formula  symmetry  functional  remark  formation energy from the elements [eV/atom]
hexagonal Ta2VMn3  P6_3/mmc  SevenNet-0 (machine-learned potential)  -  -0.3
ZnCd3Si4As8  C2  PBEsol  -  -0.1
rhombohedral Pd2NiGe4  R-3m  HSE06  doubtful: it includes the strain energy of another functional's geometry  -0.3
monoclinic ordered Cd0.75Zn0.25Te  Cm  MACE-MPA-0 (machine-learned potential)  -  -0.5